Computed values

Bi2Au2Ag3 [#12] by r2SCAN -> energy of formation 0.1 eV per atom
BaBi4O6Br2 [I4/mmm] by r²SCAN+rVV10 -> energy of formation -1.5 eV per atom
Li3N-type Na3N by r2SCAN -> energy of formation 0.2 eV per atom
V4Ni2O9 [#9] by r²SCAN+U -> energy of formation -2.1 eV per atom
Zn2Pt3W [#123] by r2SCAN -> energy of formation -0.5 eV per atom
Al4InAu3Ca2 [#115] by r2SCAN -> energy of formation -0.6 eV per atom
Pd2Ni7Y3 [#166] by r2SCAN -> energy of formation -0.4 eV per atom
PuRb2Se3 [#12] by r²SCAN+rVV10 -> energy of formation -1.6 eV per atom
BiMnPtO6 [P42nm] by r2SCAN -> energy of formation -1.2 eV per atom
InPt6Pd5 [#71] by r2SCAN -> energy of formation -0.2 eV per atom
GaCu3Mg2 [#194] by r2SCAN -> energy of formation -0.2 eV per atom
PuCoGeH2 [Cmcm] by r2SCAN -> energy of formation -0.5 eV per atom
BeBiCsS3 [#11] by r²SCAN+rVV10 -> energy of formation -1.0 eV per atom
BiCdNa [#186] by r²SCAN+rVV10 -> energy of formation -0.3 eV per atom
Mo2Ta6Ti [#12] by r2SCAN -> energy of formation -0.1 eV per atom
NbNiIr [P63/mmc] by r2SCAN -> energy of formation -0.4 eV per atom
TaLa2S6 [#14] by r2SCAN -> energy of formation -1.8 eV per atom
Ni5VP6O24 [#146] by r²SCAN+U -> energy of formation -1.9 eV per atom
Pt2Ca2As [#71] by r2SCAN -> energy of formation -1.1 eV per atom
Sc2Mn4Cu3C3 [C2/c] by r2SCAN -> energy of formation -0.2 eV per atom
CeLi2Rb2O4 [#12] by r2SCAN -> energy of formation -2.4 eV per atom
GaRuMoLi [#216] by r2SCAN -> energy of formation -0.3 eV per atom
CsP4H7 [#1] by r2SCAN -> energy of formation -0.1 eV per atom
HgCs2GeS4 [#5] by r²SCAN+rVV10 -> energy of formation -0.9 eV per atom